DFT results

wurtzite zinc monoxide, complex formed by silver at the zinc position and nitrogen at the oxygen position (AgZn–NO), charge +2, spin 1, about Cs symmetry, nucleus: Zn with 3 O at 1.91 to 1.93 Å and 1 N at 2.05 Å, 2.05 Å from the atom with the most spin by PBEsol on HSE06 geometries => ⁶⁷Zn quadrupolar coupling constant CQ 35.7 MHz, Voronoi atomic spin population ρ 0.048 electrons